Mg₂SiSe₄ [I-4, #82], bands: hse06, direction: fastest, kelvin: 300, field: 100, length: 50
functional: ensemble Monte Carlo (on r2SCAN's valleys corrected by HSE06)
maximum electron drift velocity: 1.17 10⁷ cm/s
field required for 90% of maximum electron velocity: 49 kV/cm
field E_p at the maximum of the electron velocity-field characteristic: 77 kV/cm
electron velocity roll-off from the peak field E_p to 2E_p: 22 %
electron drift velocity at 100 kV/cm: 1.12 10⁷ cm/s
electron ⟨E⟩ at 100 kV/cm: 0.168 eV

AlHf₄Se₄S₄ [F-43m, #216]
functional: r2SCAN+rVV10
cell volume per atom: 22.7 Å³ per atom

Si₁₅C₁₆P [I-43m, #217]
functional: r²SCAN
theoretical energy band gap: 0.00 eV

Si₃O₆At [C2/m, #12]
functional: the Bethe-Salpeter equation (on r2SCAN's bands)
BSE-calculated electron–hole binding energy of the lowest-lying spin-singlet exciton: 2.450 eV
energy difference ΔE between the first non-dark singlet state and the lowest singlet state: 0.000 meV
E(S_1) − E(T_1): 593.7 meV

NaCaHgAlS₄ [Pc, #7]
functional: GGA-PBEsol
E_form: -1.13 eV atom⁻¹

LuB₂C₂ [P4/mbm, #127]
functional: r²SCAN
E_form: -0.48 eV atom⁻¹

Y₃AlC₃ [Pnma, #62]
functional: r²SCAN
E_form: -0.42 eV atom⁻¹

NbBe₂C₂ [P-3m1, #164]
functional: r²SCAN
net magnetic moment μ: 0.00 μB per atom